DFT results

We ran DFT (r2SCAN) on substitutional tantalum in diamond-cubic germanium [Fd-3m, #227] (charge -1, 2 unpaired electrons) and found that its on-site force constant of Ta (in any direction) is 15.7 eV/Å².
When AlF₃ on Ir(111) is calculated with RPBE//rev-vdW-DF2 (remark: the same calculation in rev-vdW-DF2 missed its lab check), the adsorption energy (negative if bound) is -0.48 eV and the formation energy (against Al(s), HF(g) and H2(g)) is -3.99 eV.
We ran ωB97X-D3(BJ) on gaseous Te(SMe)2⁻ (doublet, anion of: bis(methanethiolato)tellurium) and found that its Te-S distance (center to ligand) is 2.559 Å and its S-Te-S angle is 148 degrees.
We ran r2SCAN+rVV10 on the reaction Hf(NEtMe)4 → Hf(NEtMe)3* + NEtMe* (dissociative adsorption) on clean (0001) facet of α-phase Al₂O₃ (1.37 nm² cell) and found that its zero-point correction to the adsorption energy before reaction is 0.05 eV and its zero-point correction to the reaction energy (from the separated reactants to the product) is -0.01 eV.
We ran r2SCAN ΔSCF on r2SCAN+rVV10 geometries on a surface N atom (bonded to 3 Al, and to Zr of the adsorbate; level with the adsorbate-free surface's top heavy atom; one of 2 alike) beside intact adsorbed ZrCl4 on bare AlN(10-10) (coverage 1.08 per nm²) (remark: its lab check passed, but had no case like this) and found that its core-level N 1s binding energy (from the vacuum level of the adsorbate-free surface, calibrated to one measured line) is 401.44 eV, its core-level N 1s binding-energy shift (relative to the substrate's own line) is 0.33 eV, its initial-state part of the N 1s shift (relative to the substrate's own line) is 0.52 eV and its final-state (screening) part of the N 1s shift (relative to the substrate's own line) is -0.19 eV.
We ran HSE06 on r2SCAN geometries on a Ga atom (neighbours O at 1.88, 1.90, 1.95 and 2.01 Å; H at 1.67 Å; nearest metal In at 2.95 Å; 1.67 Å from the defect) at an O vacancy holding two H (charge 0; as two H on metals; the missing O was bonded to 2 In, 1 Ga and 1 Zn; nearest metals Ga at 2.1 Å, In at 2.2 Å, Zn at 2.3 Å, In at 2.5 Å and Zn at 3.2 Å) in am-InGaZnO₄ (remark: such values missed their lab check; a learned potential made the glass; the sign means little, as η is near 1) and found that its quadrupole coupling C_Q of ⁷¹Ga is 8.6 MHz and its field-gradient asymmetry η is 0.98.
When the gas-phase reaction AlHBr₂⁻ → AlBr₂ + H⁻ is calculated with ωB97M-V//ωB97X-D3(BJ) (remark: not checked against measurements), the dissociation energy at 0 K is 3.77 eV.
We ran ωB97M-V/C-PCM//B3LYP-D4 on Si-O bond breaking by H2O in the water-solvated Si(OH)₃-OSi(OH)₃ cluster model of SiO₂ (4 further explicit waters, in pure water, an alternative to the lowest path found, associative path) (remark: this method missed its lab check) and found that its Gibbs energy barrier at 25 °C (largest rise from the reactants or any minimum reached first) is 89.0 kJ/mol.
When the reaction Si-CH3 + HCl → Si-Cl + CH4 of one molecule with one Si-CH3 bond in a-SiC:H (42 at.% H, Si₄₀C₄₄H₆₀) (at one 1.89 Å bond picked for a low product, with the attacked Si bonded to 4 C, and the leaving C to 3 H and 1 Si at angles of 104°, 109° and 122° to the bond) is calculated with rev-vdW-DF2 on r2SCAN+rVV10 geometries (remark: not checked against measurements; the glass is a bond-switching model), the energy of the molecule beside the bond before it reacts (relative to the free gas and the empty glass) is -0.31 eV.
We ran PBEsol on rescaled r2SCAN geometries on H trapped at a vacancy of C in Ti2AlC [P63/mmc] (remark: not checked against measurements) and found that its log10 of the vacancies per host atom needed to trap half of the H (100 °C) is -7.1, its log10 of the vacancies per host atom needed to trap half of the H (400 °C) is -4.0 and its log10 of the vacancies per host atom needed to trap half of the H (800 °C) is -2.6.
We ran r2SCAN+rVV10 on the reaction O-H* + HfCp2Me2 → O-Hf(C5H5)Me2* + CpH (HfCp2Me2 = bis(cyclopentadienyl)dimethylhafnium) at a full inhibitor layer of butanethiol (bound by BuSH + OH* → C4H9S* + H2O; 3.3 per nm²) on amorphous HfO₂ with 6.7 OH per 100 Å² of surface (1.19 nm² cell) (remark: a surface atom is drawn up, over an unknown barrier; an unconfirmed saddle; one patch of a glass that a learned potential made) and found that its reacting H-C distance at the transition state is 1.36 Å, its reacting Hf-O distance at the transition state is 2.04 Å, its reacting O-H distance at the transition state is 1.30 Å, its reacting Hf-C distance at the transition state (shortest of 5) is 2.92 Å and its reacting Hf-C distance at the transition state (longest of 5) is 3.71 Å.
We ran DFT (r2SCAN) on interstitial Sc in a-SiCN:H with 39 at.% H (charge +1, mean over cells' lowest sites) (remark: this method missed its lab check; the glass is a bond-switching model) and found that its distance from Sc to its nearest atom is 1.98 Å.